Simulation summary

DFT-r2SCAN run on RbCuF3 (I4/mcm), (100) surface, 11.8 Å film finished: electronic DOS in a window of about ±0.2 eV centered on the Fermi energy = 0.251 states/eV per atom
MACE-MPA-0 (machine-learned potential) run on Ta3Cr (P4/mmm) finished: atomic volume = 16.5 Å³ per atom
DFT-r2SCAN run on RbLiRhF6 (P312) (remark: doubtful) finished: electron effective mass m* = 7.31 m₀
DFT-r2SCAN run on TaNb5V2C4 (Pm), neutral vanadium vacancy (site 1 of 2), supercell size: 24 atoms finished: mean outward relaxation of the nearest neighbours around the defect = 0.092 angstrom, displacement d_max of the most displaced host atom = 0.131 angstrom
DFT (LDA) run on YNi4As2 (001) (P42/mnm), thickness t = 5.6 Å (remark: doubtful: it includes the strain energy of another functional's geometry) finished: surface energy γ = 1.89 J/m^2
r2SCAN+rVV10 run on Cs2CoS2F (P-3m1) (remark: doubtful) finished: harmonic mean of the directional hole effective masses = 2.544 m₀
DFT-HSE06 run on Co6LiZnGa4 (I4/mmm) finished: theoretical bandgap = 0.00 eV
DFT-HSE06 run on La2Cu3Ga4Ge (P-4m2), neutral Ge-on-Cu antisite (4-fold site), supercell size: 40 atoms finished: electronic DOS in a window of about ±0.4 eV centered on the Fermi energy = 0.294 states/eV per atom